rhombohedral Zr2GaN (11-20) (R3m), 4.8 Å slab | HSE06 (remark: doubtful: it includes the strain energy of another functional's geometry) | surface energy: 1.86 J/m²
monoclinic VNbO4 (001) (P2/c), 10.0 Å slab | LDA (remark: doubtful: it includes the strain energy of another functional's geometry) | surface energy: 1.60 J/m²
hexagonal HfNiGa (10-10) (P-62m), 17.6 Å slab | HSE06 (remark: doubtful: it includes the strain energy of another functional's geometry) | surface energy: 2.37 J/m²
orthorhombic CaLaNiCu (110) (Amm2), 8.5 Å slab | LDA (remark: doubtful: it includes the strain energy of another functional's geometry) | surface energy: 0.94 J/m²
orthorhombic Ca3CrN3 (001) (Cmcm), 12.5 Å slab | r2SCAN | surface energy: 0.84 J/m²
monoclinic zinc tungstate (010) (P2_1/c), 11.7 Å slab | WC (remark: doubtful: it includes the strain energy of another functional's geometry) | surface energy: 0.58 J/m²
hexagonal Sr2Mg6Sn3 (10-10) (P-62m), 14.9 Å slab | r2SCAN | surface energy: 0.63 J/m²
tetragonal RbLiSe (100) (P4/nmm), 20.5 Å slab | PBEsol | surface energy: 0.38 J/m²
SrMgPd2Ga (I-4m2), (100) surface, 4.2 Å film | LDA (remark: doubtful: it includes the strain energy of another functional's geometry) | surface energy: 1.00 J/m²
Nb2MoGe6 (C222), (001) surface, 13.4 Å film | OFR2 (remark: doubtful: it includes the strain energy of another functional's geometry) | surface energy: 1.71 J/m²
SnSiO4 (Cmmm), (010) surface, 6.4 Å film | MACE-MPA-0 (machine-learned potential) | surface energy: 0.94 J/m²
MoSi2-type Au2Al (101), 6.2 Å slab | vdW-DF (remark: doubtful: it includes the strain energy of another functional's geometry) | surface energy: 0.96 J/m²
Ru3Rh2CoAl6 (Immm), (001) surface, 18.8 Å film | r2SCAN | surface energy: 2.38 J/m²
CoPt2 (I41/amd), (001) surface, 11.4 Å film | r2SCAN | surface energy: 2.35 J/m²
tetragonal vanadium digermanide (100) (I4/mmm), 9.7 Å slab | r2SCAN | surface energy: 1.84 J/m²
rhombohedral SrAu3 (11-20) (R-3m), 9.3 Å slab | HSE06 (remark: doubtful: it includes the strain energy of another functional's geometry) | surface energy: 0.71 J/m²
tetragonal Ca2Mg3La (101) (P4/mmm), 11.1 Å slab | LDA (remark: doubtful: it includes the strain energy of another functional's geometry) | surface energy: 0.83 J/m²
tetragonal V3Mo4 (100) (I4/mmm), 4.6 Å slab | PBEsol | surface energy: 3.47 J/m²
rhombohedral Cd2Zn2S3Se (11-20) (R3m), 10.0 Å slab | Stillinger-Weber (force field) | surface energy: 0.95 J/m²
orthorhombic HfMoO4 (100) (Cmmm), 6.7 Å slab | r2SCAN+rVV10 (remark: doubtful: it includes the strain energy of another functional's geometry) | surface energy: 1.26 J/m²
trigonal HfWN (11-20) (P3m1), 4.7 Å slab | HSE12s+SOC (remark: doubtful: it includes the strain energy of another functional's geometry) | surface energy: 2.36 J/m²
tetragonal LaPt2SnP (110) (P4/nmm), 4.5 Å slab | HISS (remark: doubtful: it includes the strain energy of another functional's geometry) | surface energy: 0.98 J/m²
trigonal GaAl3P3As (11-20) (P3m1), 5.8 Å slab | PBEsol | surface energy: 0.88 J/m²
orthorhombic LiCaAs (001) (Pnma), 11.8 Å slab | PET-OMAD-S (machine-learned potential) | surface energy: 0.81 J/m²
tetragonal ScMnSi (100) (P4/nmm), 5.6 Å slab | HSE06 (remark: doubtful: it includes the strain energy of another functional's geometry) | surface energy: 1.78 J/m²
rhombohedral Au3AgZn4 (11-20) (R-3m), 6.6 Å slab | r2SCAN | surface energy: 0.89 J/m²
trigonal Ba2PdSn6 (10-10) (P-3m1), 11.9 Å slab | PET-OMAD-S (machine-learned potential) | surface energy: 0.36 J/m²
ScRu2Bi (Fm-3m), (110) surface, 4.5 Å film | PET-MAD-S 1.6 (machine-learned potential) | surface energy: 1.36 J/m²
tetragonal La4RhPd (101) (P4/mcc), 7.1 Å slab | r2SCAN+SOC (remark: doubtful: it includes the strain energy of another functional's geometry) | surface energy: 0.79 J/m²
rhombohedral SrGeF (11-20) (R-3m), 6.1 Å slab | MS0 (remark: doubtful: it includes the strain energy of another functional's geometry) | surface energy: 0.70 J/m²
hexagonal Y2FeCo3 (10-10) (P6_3/mmc), 8.8 Å slab | PBEsol | surface energy: 1.58 J/m²
orthorhombic CsAlH2 (100) (Cmcm), 5.9 Å slab | r2SCAN+SOC (remark: doubtful: it includes the strain energy of another functional's geometry) | surface energy: 0.30 J/m²